DFT results

* HgCd$_{5}$S$_{5}$Te [P3m1, no. 156]: r²SCAN formation energy -0.6 eV/atom
* palladium niobium sulfide (PdNb$_{2}$S$_{6}$) [C2/m, no. 12], at 1 GPa: r2SCAN+rVV10 density of states within about 0.2 eV of the Fermi level 0.143 states/eV per atom
* Y$_{3}$Co$_{7}$Ir$_{2}$ intermetallic [R-3m, no. 166]: GGA-PBEsol density 10.16 g/cm³, mean distance to the nearest neighbour 2.560 Å, lattice constant a 4.981 Å, lattice constant c 24.28 Å, mean distance from the Ir site to its 6 nearest neighbours 2.494 Å
* Fe$_{7}$Pt intermetallic [Cmmm, no. 65]: r²SCAN net magnetic moment 2.4 μB/atom
* palladium silicide [P6$_{3}$/mmc, no. 194]: GGA-PBEsol formation energy -0.6 eV/atom; vs observed: Pd2Si (P-62m): formation enthalpy -240 kJ/mol (298 K)
* strontium iodide [R-3m, no. 166]: HSE06+D3 lattice constant a 4.800 Å, lattice constant c 42.83 Å, density 3.980 g/cm³, mean distance to the nearest neighbour 3.293 Å; vs observed: SrI2 (Pbca): density 4549 kg/m³ (298 K)
* tungsten gallium carbide (W$_{2}$GaC) [R-3m, no. 166]: HSE06 computed band gap 0.0 eV
* indium gallium phosphide (In$_{5}$GaP$_{6}$) [P3m1, no. 156], (0001) biaxial strain, ε = +2%: rSCAN computed smallest direct gap 0.649 eV
* ordered AuScTe$_{0.25}$Se$_{1.75}$ [Pm, no. 6]: GGA-PBEsol mean distance from the Sc site to its 4 nearest neighbours 2.634 Å
* Pt$_{3}$NiZn intermetallic [Cmcm, no. 63], FM spin arrangement: GGA-PBEsol net magnetic moment 0.2 μB/atom
* orthorhombic BaSi2 [Pnma], +1.2% biaxial strain in the (100) plane: r²SCAN longest distance from Si to its first shell of neighbours 2.415 Å, strain normal to the (100) plane -1.079 %
* Mo$_{2}$Mn$_{3}$Al intermetallic [Cmmm, no. 65]: r²SCAN density 8.341 g/cm³, mean distance to the nearest neighbour 2.518 Å, lattice constant a 4.167 Å, lattice constant b 12.37 Å, lattice constant c 2.965 Å, mean distance from the Mo site to its 8 nearest neighbours 2.539 Å
* MnCu$_{4}$Hg$_{5}$ intermetallic [P4/mmm, no. 123], (001) biaxial strain, ε = -2.4%: vdW-DF2 net magnetic moment 0.4 μB/atom
* Ta$_{6}$Mo intermetallic [I4/mmm, no. 139], at 6 GPa: revTPSS computed band gap 0.0 eV
* ZnAg2C2O6 [P-3]: r²SCAN computed smallest direct gap 2.849 eV
* WNi4Pd2Zn [P-4m2]: MACE-MPA-0 (machine-learned potential) (remark: without LO-TO splitting) highest zone-center phonon frequency 233 cm-1